{"compound": "a-InGaZnO₄ at a low density of 5.24 g/cm³", "system": "O atom (bonded to 2 Ga and 1 Zn at 1.84 to 1.98 Å), sample 2, generated by quenching, no defect introduced", "method": "r²SCAN", "remark": "such values missed their lab check; a learned potential made the glass", "¹⁷O C_Q [MHz]": 5.71, "asymmetry ηQ of the quadrupole coupling tensor": 0.38}
{"compound": "OH-terminated α-cristobalite SiO₂(101) with 4.9 single Si-OH groups per nm²", "system": "band of the skeletal bend at N bonded to two C and Hf (mixed with the Hf-N stretch of N bonded to two C and Hf; rock of CH3 bonded to N; one mode per cell) at the reacting site after the step O-H* + HfCp(NMe2)3 → O-Hf(C5H5)(NMe2)2* + HNMe2, cell area 1.6 nm²", "method": "GGA-PBEsol", "remark": "not checked against measurements; the product may have lower forms; rough, from few k-points", "infrared band strength per cell, summed over the two in-plane axes [km/mol]": 12}